DFT results

Si DB backed by three Si atoms near the Si(001)/Si2N2O interface, 1.0 Å into the Si from interface 2, total charge 0, reaction: Si-H + H′2 → Si-H′ + HH′ | r2SCAN+rVV10 + transition-state theory with a kT/h prefactor (remark: one path at one site in one model; the same calculation in HSE06 missed its lab check) | log10(k_f/s⁻¹) with zero-point energy correction at 125 °C: -10.3 | log10(k_f/s⁻¹) with zero-point energy correction at 400 °C: -0.6 | log10 of the ZPE-corrected reverse rate constant in s⁻¹ at 125 °C: -10.3 | log10 of the ZPE-corrected reverse rate constant in s⁻¹ at 400 °C: -0.6
regular C-C bond near the SiO2/4H-SiC interface (polar faces, model 4), 1.1 Å into the 4H-SiC from interface 1, the Si face, (0001), of 4H-SiC against SiO2, total charge 0, reaction: C-C + H2 → C-H + H-C | HISS + transition-state theory with a kT/h prefactor (remark: one path at one site in one model; not checked against measurements) | log10(k_f/s⁻¹) with zero-point energy correction at 125 °C: -34.5 | log10(k_f/s⁻¹) with zero-point energy correction at 400 °C: -14.9 | log10 of the ZPE-corrected reverse rate constant in s⁻¹ at 125 °C: -33.0 | log10 of the ZPE-corrected reverse rate constant in s⁻¹ at 400 °C: -14.0
an O vacancy near the interface of amorphous HfO2 on amorphous InGaZn4O7, 6.6 Å into the amorphous InGaZn4O7 from interface 2, total charge +2, reaction: H in the O vacancy + H on a nearby anion → the vacancy + H2 | HISS + transition-state theory with a kT/h prefactor (remark: one path at one site in one model; not checked against measurements) | log10(k_f/s⁻¹) with zero-point energy correction at 125 °C: -8.7 | log10(k_f/s⁻¹) with zero-point energy correction at 400 °C: 0.4 | log10 of the ZPE-corrected reverse rate constant in s⁻¹ at 125 °C: 1.8 | log10 of the ZPE-corrected reverse rate constant in s⁻¹ at 400 °C: 6.6
regular Al-O bond near the interface of Al2O3 on Al0.25Ga0.75N(0001), 1.6 Å into the amorphous Al2O3 from interface 1, the Ga face, (0001), of Al0.25Ga0.75N against Al2O3, total charge 0, reaction: among the atoms of Al-O + H2O, a step that breaks Ga-O, O-Al, O-Al, Al-O and O-H and forms Ga-O, Al-O, O-H, O-Al, Al-O, Al-O and Al-O | r2SCAN + transition-state theory with a kT/h prefactor (remark: one path at one site in one model; a more direct path may be much lower; more than one step, with one saddle converged; not checked against measurements) | log10(k_f/s⁻¹) with zero-point energy correction at 125 °C: 5.4 | log10(k_f/s⁻¹) with zero-point energy correction at 400 °C: 8.7 | log10 of the ZPE-corrected reverse rate constant in s⁻¹ at 125 °C: -3.0 | log10 of the ZPE-corrected reverse rate constant in s⁻¹ at 400 °C: 3.7
Si dangling bond with two Ge back bonds and one O back bond near the interface between a HfO2/SiO2 stack and Si0.75Ge0.25(001) strained to the Si lattice constant, 0.4 Å into the Si0.75Ge0.25 from interface 4, the lower (001) face of Si0.75Ge0.25 against SiO2, total charge 0, reaction: Si-H + HF → Si-F + H2 | HISS + transition-state theory with a kT/h prefactor (remark: one path at one site in one model; the molecule starts bonded to another atom; an end point may not be fully relaxed; not checked against measurements) | log10(k_f/s⁻¹) with zero-point energy correction at 125 °C: -11.3 | log10(k_f/s⁻¹) with zero-point energy correction at 400 °C: -1.2
oxygen vacancy near the a-HfO2/a-In3GaZn2O8 interface, 0.0 Å into the amorphous HfO2 from interface 2, total charge +2, reaction: H in the O vacancy + H on a nearby anion → the vacancy + H2 | HISS + transition-state theory with a kT/h prefactor (remark: one path at one site in one model; the reactants have a lower arrangement; not checked against measurements) | log10(k_f/s⁻¹) with zero-point energy correction at 125 °C: 9.1 | log10(k_f/s⁻¹) with zero-point energy correction at 400 °C: 10.9
regular O atom near the a-HfO2/a-In2O3 interface, 6.5 Å into the amorphous In2O3 from interface 1, total charge +1, reaction: O-H → H on another O, sought towards the channel's middle | HSE06 + transition-state theory with a kT/h prefactor (remark: one path at one site in one model; the reactants have a lower arrangement; not checked against measurements) | log10(k_f/s⁻¹) with zero-point energy correction at 125 °C: 7.9 | log10(k_f/s⁻¹) with zero-point energy correction at 400 °C: 10.2
singly coordinated O bonded to one Hf near the a-HfO2/monolayer WS2 interface, 1.4 Å into the amorphous HfO2 from interface 1, total charge 0, reaction: O-H + H′2 → O-H′ + HH′ | r2SCAN+rVV10 + transition-state theory with a kT/h prefactor (remark: one path at one site in one model; more than one step, with one saddle converged; not checked against measurements) | log10(k_f/s⁻¹) with zero-point energy correction at 125 °C: -7.6 | log10(k_f/s⁻¹) with zero-point energy correction at 400 °C: 1.0 | log10 of the ZPE-corrected reverse rate constant in s⁻¹ at 125 °C: -6.9 | log10 of the ZPE-corrected reverse rate constant in s⁻¹ at 400 °C: 1.4
near-interface As dangling bond backed by Al, Ga and In (one each) in an Al2O3 on As-terminated In0.5Ga0.5As(001) stack, 1.1 Å into the In0.5Ga0.5As from interface 1, the upper As-terminated (001) face of In0.5Ga0.5As against Al2O3, total charge 0, reaction: As• + H2 → As-H + H | HSE06 + transition-state theory with a kT/h prefactor (remark: one path at one site in one model; the released atom ends up bonded, not free; more than one step, with one saddle converged; not checked against measurements) | log10(k_f/s⁻¹) with zero-point energy correction at 125 °C: 4.6 | log10(k_f/s⁻¹) with zero-point energy correction at 400 °C: 8.2 | log10 of the ZPE-corrected reverse rate constant in s⁻¹ at 125 °C: 0.8 | log10 of the ZPE-corrected reverse rate constant in s⁻¹ at 400 °C: 6.0
Si DB backed by three Si atoms near the Si(001)/SiO2 interface, 0.7 Å into the Si from interface 2, total charge 0, reaction: Si-H → bare Si + H on a nearby anion | RPBE + transition-state theory with a kT/h prefactor (remark: one path at one site in one model; the same calculation in HSE06 missed its lab check) | log10(k_f/s⁻¹) with zero-point energy correction at 125 °C: -14.4 | log10(k_f/s⁻¹) with zero-point energy correction at 400 °C: -3.0
trivalent Ge center back-bonded to two Ge atoms and one O atom near the Ge(001)/SiO2 interface, 0.6 Å into the Ge from interface 1, total charge 0, reaction: Ge• + H2 → Ge-H + H | LC-ωPBE + transition-state theory with a kT/h prefactor (remark: one path at one site in one model; the released atom ends up bonded, not free; not checked against measurements) | log10(k_f/s⁻¹) with zero-point energy correction at 125 °C: -0.9 | log10(k_f/s⁻¹) with zero-point energy correction at 400 °C: 5.0
SiO2 on Si0.75Ge0.25(001) coherently strained to Si, Si dangling bond (backed by two Si and one Ge, a model of the Pb1 centre) near the interface, 1.0 Å into the Si0.75Ge0.25 from interface 1, total charge 0, reaction: Si• + H2O → Si-OH + H | LC-ωPBE + transition-state theory with a kT/h prefactor (remark: one path at one site in one model; the released atom ends up bonded, not free; not checked against measurements) | log10(k_f/s⁻¹) with zero-point energy correction at 125 °C: -10.7 | log10(k_f/s⁻¹) with zero-point energy correction at 400 °C: -0.8 | log10 of the ZPE-corrected reverse rate constant in s⁻¹ at 125 °C: -12.1 | log10 of the ZPE-corrected reverse rate constant in s⁻¹ at 400 °C: -1.6
N vacancy near the interface of a SiO2 layer on the polar faces of GaN, 5.9 Å into the GaN from interface 2, the N face, (000-1), of GaN against SiO2, total charge +2, reaction: H in the N vacancy → the vacancy + H on a nearby anion | HISS + transition-state theory with a kT/h prefactor (remark: one path at one site in one model; not checked against measurements) | log10(k_f/s⁻¹) with zero-point energy correction at 125 °C: -19.2 | log10(k_f/s⁻¹) with zero-point energy correction at 400 °C: -5.9 | log10 of the ZPE-corrected reverse rate constant in s⁻¹ at 125 °C: -3.9 | log10 of the ZPE-corrected reverse rate constant in s⁻¹ at 400 °C: 3.2
Ge DB backed by three Ge atoms near the Ge(001)/GeO2 interface, 1.5 Å into the Ge from interface 2, total charge +1, reaction: Ge-H → bare Ge + H in a nearby bond | r2SCAN + transition-state theory with a kT/h prefactor (remark: one path at one site in one model; more than one step, with one saddle converged; a carrier stays in the bands, so the reacting atoms have another charge; not checked against measurements) | log10(k_f/s⁻¹) with zero-point energy correction at 125 °C: -7.2 | log10(k_f/s⁻¹) with zero-point energy correction at 400 °C: 1.2
intact Si–O bond near the amorphous SiO2/amorphous InGaZnO4 interface, 0.4 Å into the amorphous InGaZnO4 from interface 1, total charge 0, reaction: Si-O + H2S → Si-SH + H-O | HISS + transition-state theory with a kT/h prefactor (remark: one path at one site in one model; not checked against measurements) | log10(k_f/s⁻¹) with zero-point energy correction at 125 °C: -35.7 | log10(k_f/s⁻¹) with zero-point energy correction at 400 °C: -15.6 | log10 of the ZPE-corrected reverse rate constant in s⁻¹ at 125 °C: -16.0 | log10 of the ZPE-corrected reverse rate constant in s⁻¹ at 400 °C: -3.9
an O vacancy near the interface of amorphous Al2O3 on amorphous InGa3Zn2O8, 2.0 Å into the amorphous Al2O3 from interface 1, total charge +1, reaction: H in the O vacancy → the vacancy + H on a nearby anion | HISS + transition-state theory with a kT/h prefactor (remark: one path at one site in one model; not checked against measurements) | log10(k_f/s⁻¹) with zero-point energy correction at 125 °C: -20.7 | log10(k_f/s⁻¹) with zero-point energy correction at 400 °C: -6.7
oxygen vacancy near the a-La2O3/a-SiO2 interface, 1.8 Å into the amorphous La2O3 from interface 1, total charge 0, reaction: the O vacancy + H2 → 2 H on its cations | r2SCAN + transition-state theory with a kT/h prefactor (remark: one path at one site in one model; a lower spin state wasn't relaxed; not checked against measurements) | log10(k_f/s⁻¹) with zero-point energy correction at 125 °C: 10.5 | log10(k_f/s⁻¹) with zero-point energy correction at 400 °C: 11.7
a Si dangling bond (backed by three N) near the interface of Si3N4 on the polar faces of Al0.25Ga0.75N, 1.0 Å into the amorphous Si3N4 from interface 2, the N face, (000-1), of Al0.25Ga0.75N against Si3N4, total charge 0, reaction: Si-H → bare Si + H on a nearby anion | r2SCAN + transition-state theory with a kT/h prefactor (remark: one path at one site in one model; a route with other bond changes is lower; not checked against measurements) | log10(k_f/s⁻¹) with zero-point energy correction at 125 °C: -21.6 | log10(k_f/s⁻¹) with zero-point energy correction at 400 °C: -7.2 | log10 of the ZPE-corrected reverse rate constant in s⁻¹ at 125 °C: -0.4 | log10 of the ZPE-corrected reverse rate constant in s⁻¹ at 400 °C: 5.3
N DB with three Ga back bonds near the Al2SiO5/(0001) GaN interface, 1.1 Å into the GaN from interface 2, the N face, (000-1), of GaN against Al2SiO5, total charge 0, reaction: among the atoms of N• + H2, a step that breaks N-H and forms N-H | r2SCAN + transition-state theory with a kT/h prefactor (remark: one path at one site in one model; a more direct path may be much lower; not checked against measurements) | log10(k_f/s⁻¹) with zero-point energy correction at 125 °C: 5.2 | log10(k_f/s⁻¹) with zero-point energy correction at 400 °C: 8.6 | log10 of the ZPE-corrected reverse rate constant in s⁻¹ at 125 °C: 5.2 | log10 of the ZPE-corrected reverse rate constant in s⁻¹ at 400 °C: 8.6
regular O atom near the a-HfO2/a-InGaZnO4 interface, 5.6 Å into the amorphous HfO2 from interface 2, total charge +1, reaction: among the atoms of O-H, a step that breaks O-H and forms Zn-O, Hf-O, Hf-H and O-H | r2SCAN + transition-state theory with a kT/h prefactor (remark: one path at one site in one model; a more direct path may be much lower; not checked against measurements) | log10(k_f/s⁻¹) with zero-point energy correction at 125 °C: 0.6 | log10(k_f/s⁻¹) with zero-point energy correction at 400 °C: 5.9 | log10 of the ZPE-corrected reverse rate constant in s⁻¹ at 125 °C: -4.8 | log10 of the ZPE-corrected reverse rate constant in s⁻¹ at 400 °C: 2.7
intact Al–O bond near the amorphous Al2O3/amorphous SiO2 interface, 0.6 Å into the amorphous Al2O3 from interface 1, total charge 0, reaction: Al-O + H2O → Al-OH + H-O | HISS + transition-state theory with a kT/h prefactor (remark: one path at one site in one model; the bonds that change differ from those named; an end point may not be fully relaxed; more than one step, with one saddle converged; not checked against measurements) | log10(k_f/s⁻¹) with zero-point energy correction at 125 °C: -1.9 | log10(k_f/s⁻¹) with zero-point energy correction at 400 °C: 4.4
a regular In-O bond near the interface of amorphous Al2O3 on amorphous In3GaZn2O8, 1.7 Å into the amorphous In3GaZn2O8 from interface 1, total charge 0, reaction: among the atoms of In-O + HF, a step that breaks In-O, Zn-O, O-Al and O-H and forms Ga-F, In-O, In-O and O-H | r2SCAN + transition-state theory with a kT/h prefactor (remark: one path at one site in one model; a more direct path may be much lower; not checked against measurements) | log10(k_f/s⁻¹) with zero-point energy correction at 125 °C: 4.3 | log10(k_f/s⁻¹) with zero-point energy correction at 400 °C: 8.1 | log10 of the ZPE-corrected reverse rate constant in s⁻¹ at 125 °C: -6.9 | log10 of the ZPE-corrected reverse rate constant in s⁻¹ at 400 °C: 1.5
Si dangling bond back-bonded to three Si atoms near the interface of a Si(001)/SiO2/HfO2 stack, 0.6 Å into the Si from interface 4, the lower (001) face of Si against SiO2, total charge 0, reaction: Si-H → bare Si + H on a nearby anion | r2SCAN + transition-state theory with a kT/h prefactor (remark: one path at one site in one model; the same calculation in HSE06 missed its lab check) | log10(k_f/s⁻¹) with zero-point energy correction at 125 °C: -16.8 | log10(k_f/s⁻¹) with zero-point energy correction at 400 °C: -4.4
interface-adjacent O vacancy for o-Hf0.5Zr0.5O2(100) on a-SiO2, 0.3 Å into the orthorhombic Hf0.5Zr0.5O2 from interface 1, total charge 0, reaction: the O vacancy + H2 → 2 H on its cations | HISS + transition-state theory with a kT/h prefactor (remark: one path at one site in one model; the bonds that change differ from those named; the reactants have a lower arrangement; not checked against measurements) | log10(k_f/s⁻¹) with zero-point energy correction at 125 °C: 1.5 | log10(k_f/s⁻¹) with zero-point energy correction at 400 °C: 6.4